Q: What does PBE give for Re3S2I3Br2 in P-1, #2?
A: The calculated E_g is 1.50 eV.

Task: estimate the constrained RPA (on PBEsol's bands without spin) result for CrRbCl3 in I4/mcm, #140.
Answer: constrained-RPA on-site interaction U for the frontier d manifold 4.6 eV, cRPA Hund's coupling J for the frontier d bands 0.45 eV, U/W for the frontier d manifold in the constrained random-phase approximation 1.68 and ratio of the intersite electron-transfer energy cost to the hopping-induced orbital broadening 1.60

Q: What does r2SCAN give for ZrTiSn in P63/mmc?
A: The ρ_calc is 7.13 g cm⁻³, the cohesive energy per atom is 5.03 eV per atom and the N(E_F) is 0.24 per eV per atom.

Q: What does r²SCAN+U give for cubic double perovskite Sr2MnWO6 in Fm-3m?
A: The net magnetization is 0.00 Bohr magnetons per atom.

Task: estimate the r²SCAN+U result for FeLaPbBaO6 in P1, #1.
Answer: E_f -2.37 eV per atom

Task: estimate the r2SCAN result for AlGaNa2C2 in P-4m2, #115.
Answer: E_f 0.28 eV per atom

Task: estimate the r²SCAN+rVV10 result for MoTa3CN3 in Imm2, #44.
Answer: ρ_calc 13.54 g cm⁻³, signed distance to the hull of all other phases (positive above) 30 meV per atom, cohesive energy per atom 7.73 eV per atom and N(E_F) 0.04 per eV per atom

Task: estimate the DD-r²SCANH with spin-orbit coupling result for ZnLi2SiO4 in C222_1, #20.
Answer: E_g^dir − E_g (DD-r2SCANH) 0.00 eV

Task: estimate the HSE06 result for Pt3Rb2S4 in Fmmm, #69.
Answer: calculated E_g 2.37 eV

Q: What does HSE06 give for TcFe2MnO6 in R3, #146?
A: The E_g (HSE06) is 2.04 eV.

Q: What does HSE06 give for NiKCsAs2 in Cmcm, #63?
A: The calculated minimum direct band gap is 1.45 eV.

Task: estimate the r2SCAN result for NaB2CN in Pmc2_1, #26.
Answer: E_f -0.67 eV per atom

Task: estimate the r²SCAN+rVV10 result for La2NaCsO4 in P-1, #2.
Answer: net magnetization 0.00 Bohr magnetons per atom

Task: estimate the r2SCAN result for Th2BaPN5 in I4/mcm, #140.
Answer: E_f -1.50 eV per atom

Task: estimate the r²SCAN+rVV10 result for zinc-blende HgSe in F-43m, #216.
Answer: ρ_calc 8.00 g cm⁻³, cohesive energy per atom 1.95 eV per atom and N(E_F) 0.007 per eV per atom
In the lab, it shows a density of 8.25 g/cm³ (sphalerite) and a cohesive energy of 80 kcal/mol.

Task: estimate the r²SCAN+U result for Tc2MnSrO6 in R3, #146.
Answer: E_f -2.14 eV per atom

Task: estimate the r2SCAN result for NaLuW2O8 in I-4.
Answer: ρ_calc 7.80 g cm⁻³, signed distance to the hull of all other phases (positive above) 7 meV per atom and cohesive energy per atom 6.37 eV per atom

Q: What does r2SCAN give for Bi2LaCs3 in Ibam, #72?
A: The cell volume per atom is 56.9 Å³ per atom.

Task: estimate the r2SCAN result for Th4Mn2Sb3N4 in I4/mmm, #139.
Answer: E_f -1.44 eV per atom

Task: estimate the r2SCAN result for PdBa2O4 in I4/mmm, #139 (remark: the magnetic order is undecided).
Answer: largest site-resolved magnetic moment 0.09 μB, spontaneous magnetization 0.02 T, absolute DOS spin polarization at E_F 5 % and min(E_non-FM) − E_FM 0.0 meV per magnetic atom

Task: estimate the r2SCAN result for CuLaH in P4/mmm, #123.
Answer: calculated E_g 0.00 eV

Q: What does r2SCAN give for Bi2Ag3NaO6 in C2/c, #15?
A: The ρ_calc is 7.17 g cm⁻³, the signed distance to the hull of all other phases (positive above) is -8 meV per atom and the cohesive energy per atom is 3.48 eV per atom.

Task: estimate the HSE06 result for ZrCaSe2 in P6_3/mmc, #194.
Answer: calculated minimum direct band gap 0.98 eV

Q: What does r2SCAN give for EuHfO6P in Fmm2, #42?
A: The E_f is -3.05 eV per atom.

Q: What does r²SCAN+D4 give for LiYSe2 in I41/amd?
A: The E_f is -1.95 eV per atom.

Task: estimate the PBEsol result for TlNO2 in P3121.
Answer: E_f -0.45 eV per atom
Experimentally, TlNO2 (cubic, Pm-3m) has a formation enthalpy of -142 kJ/mol (298 K).

Task: estimate the r2SCAN result for Os2WTa2Zr in P4/mmm, #123.
Answer: net magnetization 0.00 Bohr magnetons per atom

Task: estimate the r²SCAN+U result for Mn6Ni5K6O23 in P1, #1.
Answer: cell volume per atom 12.7 Å³ per atom

Task: estimate the r2SCAN result for GaY2LaO6 in P2_1, #4.
Answer: cell volume per atom 14.4 Å³ per atom

Q: What does r²SCANh give for defect chalcopyrite In2ZnTe4?
A: The calculated minimum direct band gap is 1.85 eV and the ρ_calc is 5.59 g cm⁻³.
In experiments on it, the smallest direct gap is 1.87 eV (reflectivity) and the density is 5.83 g/cm³ (defect chalcopyrite).

Q: What does r2SCAN give for Mo3B in Cmcm, #63?
A: The ρ_calc is 9.53 g cm⁻³, the signed distance to the hull of all other phases (positive above) is 19 meV per atom, the cohesive energy per atom is 6.01 eV per atom and the N(E_F) is 0.47 per eV per atom.

Task: estimate the r2SCAN result for Mn4CdLi2N4 in Pmm2, #25.
Answer: cell volume per atom 12.6 Å³ per atom